Calculated properties

When ordered Mg₁.₅Zn₀.₅PtSi in P3m1 is calculated with HSE, the formation energy is -0.66 eV per atom. When WBa₂O₄ in I4/mmm is calculated with HSE, the formation energy is -2.40 eV per atom. We ran SevenNet-0 (machine-learned potential) on CdSr₂O₃ in P-3m1 and found that its formation energy is -2.18 eV per atom. When InGa4BSb6 in P3m1 is calculated with GGA-PBEsol, the formation energy is 0.08 eV per atom. When VNbTaN₃ in Amm2 is calculated with r²SCAN, the formation energy is -1.29 eV per atom. We ran HSE on Sc2HfZn6 in P6/mmm (remark: doubtful: it includes the strain energy of another functional's geometry) and found that its formation energy is -0.31 eV per atom. When Ti3N in R-3c is calculated with vdW-DF2, the formation energy is -0.91 eV per atom. When Sb4O7 in P-1 is calculated with r²SCAN+D3(BJ)-ATM, the formation energy is -1.44 eV per atom. When In7N3Sb4 in R3 is calculated with rSCAN (remark: doubtful: it includes the strain energy of another functional's geometry), the formation energy is 0.01 eV per atom. When ordered MgSe₀.₅Te₀.₅ in P4/mmm is calculated with GGA-PBEsol, the formation energy is -0.99 eV per atom. When Ti₅ZrC₆ in P4/mmm is calculated with PET-MAD-S 1.6 (machine-learned potential), the formation energy is -1.00 eV per atom. When Pd₂Ta₃ in I4/mmm is calculated with r²SCAN, the formation energy is -0.31 eV per atom. We ran r²SCAN+D3(BJ) on CuNa₄RbO₂Se in P4/mmm and found that its formation energy is -1.22 eV per atom. We ran r²SCAN on Ta2Ti2C3 in R3m and found that its formation energy is -0.79 eV per atom. We ran r²SCAN+SOC on Zn₃Si in Cmmm and found that its formation energy is 0.22 eV per atom. When VBi₂SbO₈ in I-4 is calculated with vdW-DF2, the formation energy is -1.77 eV per atom. When AuInS2 in Pmn21 is calculated with rev-vdW-DF2, the formation energy is -0.32 eV per atom. When YLaK₂O₄ in P2/m is calculated with SCAN (remark: doubtful: it includes the strain energy of another functional's geometry), the formation energy is -3.02 eV per atom. When GaTi₂N in R3m is calculated with rSCAN, the formation energy is -1.34 eV per atom. When Cd5PbSSe5 in R3 is calculated with WC, the formation energy is -0.48 eV per atom. We ran HSE on Ga₃In₂P₃Se₃ in Pmm2 (remark: doubtful: it includes the strain energy of another functional's geometry) and found that its formation energy is -0.55 eV per atom. We ran HSE on ordered CsK₀.₅Rb₀.₅AuP in Pm and found that its formation energy is -0.47 eV per atom. We ran GGA-PBEsol on Li2HgSiSe2Te2 in Fmm2 and found that its formation energy is -0.56 eV per atom. We ran DFT-LDA on PbSr₃Te₄ in P4/mmm and found that its formation energy is -1.41 eV per atom. We ran GGA-PBEsol on GaCuCaSr in R3m and found that its formation energy is -0.25 eV per atom. We ran vdW-DF3-opt1 on Ru₂SrGeAs in I4mm and found that its formation energy is -0.59 eV per atom. When NiRuBaGe₂ in I-4m2 is calculated with SevenNet-0 (machine-learned potential) (remark: doubtful: it relaxed to a cell whose proportions differ from the given one's by over 8%), the formation energy is -0.54 eV per atom. We ran GGA-PBEsol on CdHgZnSe3 in P3m1 and found that its formation energy is -0.45 eV per atom. We ran GGA-PBEsol on BiBa₂I in R-3m and found that its formation energy is -1.42 eV per atom. When Na2HgSe2 in I4/mmm is calculated with PET-OMAD-S (machine-learned potential), the formation energy is -0.71 eV per atom. When AgHg2BSe2S2 in Pmn21 is calculated with PBEsol+D3(BJ) (remark: doubtful: it includes the strain energy of another functional's geometry), the formation energy is -0.20 eV per atom. We ran HSE on Sn₂InAgBa in Imm2 and found that its formation energy is -0.45 eV per atom.